Simulation summary

Calculations on Mg₅Ag₆In (#71) with MS0 (remark: doubtful: it includes the strain energy of another functional's geometry) yield an E_form of -0.30 eV/atom.
Calculations on RuCrP₂ (#26) with SevenNet-0 (machine-learned potential) yield an E_form of -0.61 eV/atom.
Calculations on Al₅InP₂As₄ (#156) with r²SCAN yield an E_form of -0.60 eV/atom.
Calculations on Te₃P₄ (#166) with BEEF-vdW (remark: doubtful: it includes the strain energy of another functional's geometry) yield an E_form of 0.29 eV/atom.
Calculations on In₃GaNAs₃ (#160) with MACE-MPA-0 (machine-learned potential) yield an E_form of 0.03 eV/atom.
Calculations on Hf₃TaBi₂As₂ (#156) with r²SCAN yield an E_form of -0.52 eV/atom.
With GGA-PBEsol, we obtain for Ni₂Au₂In₅Bi (#156) (remark: doubtful: it relaxed to a cell whose proportions differ from the given one's by over 8%) an E_form of -0.08 eV/atom.
Calculations on LaTiNbO₆ (#163) with WC (remark: doubtful: it includes the strain energy of another functional's geometry) yield an E_form of -3.17 eV/atom.
With GGA-PBEsol, we obtain for Ga₂Al₄AsP₅ (#156) an E_form of -0.49 eV/atom.
With GGA-PBEsol, we obtain for CdRuNi2C (P4/mmm) an E_form of 0.03 eV/atom.
Calculations on LiS (Fm-3m) with GGA-PBEsol yield an E_form of -0.55 eV/atom.
Calculations on Nb4ZrB6 (Cmmm) with GGA-PBEsol yield an E_form of -0.91 eV/atom.
With DFT-LDA, we obtain for GaBiTe₂ (#2) (remark: doubtful: it includes the strain energy of another functional's geometry) an E_form of -0.09 eV/atom.
Calculations on rock-salt HgS (#225) with DFT-LDA yield an E_form of -0.26 eV/atom. As measured, HgS (red, P3121) has a formation enthalpy of -13.9 kcal/mol (298 K).
With AM05, we obtain for LaLi₅ (#216) (remark: doubtful: it includes the strain energy of another functional's geometry) an E_form of 0.08 eV/atom.
Calculations on Sc₅Ag₄Si (#123) with r²SCAN yield an E_form of -0.34 eV/atom.
With DFT-LDA, we obtain for Sn₇Ge₂Si₅ (#160) (remark: doubtful: it includes the strain energy of another functional's geometry) an E_form of 0.12 eV/atom.
Calculations on rock-salt HgSe (initial structure: rock salt) with OFR2 yield an E_form of -0.13 eV/atom. In the lab, HgSe (α, F-43m) shows a formation enthalpy of -57 kJ/mol (298.15 K, third-law evaluation, uncertainty 20, torsion-effusion vapour pressure).
With TM, we obtain for Ca2Fe2Ge2C (C2/m) (remark: doubtful: it includes the strain energy of another functional's geometry) an E_form of -0.37 eV/atom.
With SCAN, we obtain for Al2TaC2 (C2/m) (C2/m order) (remark: doubtful: it includes the strain energy of another functional's geometry) an E_form of -0.01 eV/atom.
Calculations on MgYRh₂Ge₂ (#164) with GGA-PBEsol yield an E_form of -0.80 eV/atom.
With DFT-LDA, we obtain for In₅C₃As (#186) (remark: doubtful: it includes the strain energy of another functional's geometry) an E_form of 0.82 eV/atom.
Calculations on Sc₃SnO₂ (#194) with r²SCAN yield an E_form of -2.27 eV/atom.
Calculations on TiNb4Mo5 (P4/mmm) with PET-OMat-S (machine-learned potential) yield an E_form of -0.08 eV/atom.
Calculations on GaCoF₆ (#148) with r²SCAN+rVV10 yield an E_form of -2.52 eV/atom.
With SevenNet-0 (machine-learned potential), we obtain for Ni₄B (#166) an E_form of -0.07 eV/atom.
Calculations on Zr₃Ti₂S₇Se₃ (#156) with rev-vdW-DF2 yield an E_form of -1.49 eV/atom.
With PET-OMAD-S (machine-learned potential), we obtain for Ba₂CaS₃ (#164) an E_form of -2.11 eV/atom.
Calculations on W₂Pt₄CuNi (#129) with BEEF-vdW (remark: doubtful: it includes the strain energy of another functional's geometry) yield an E_form of -0.14 eV/atom.
Calculations on K₂MgZrSe₃S (#12) (ordered C2/m structure with 50% unlike-atom pairs) with DFT-LDA (remark: doubtful: it includes the strain energy of another functional's geometry) yield an E_form of -1.50 eV/atom.
With GGA-PBEsol, we obtain for Ti5Te6Se2 (C2/m) an E_form of -0.86 eV/atom.
Calculations on Ti2SSe3 (Pmm2) with SOGGA (remark: doubtful: it includes the strain energy of another functional's geometry) yield an E_form of -1.01 eV/atom.